Compound; Symmetry; Theory; Result
Hg3HfCl6; P-1; HSE06+D3; "calculated direct gap Eg^dir 2.73 eV; mass per unit volume 6.28 g/cm^3"
SrTe2O6; P3; r2SCAN; calculated direct gap Eg^dir 3.16 eV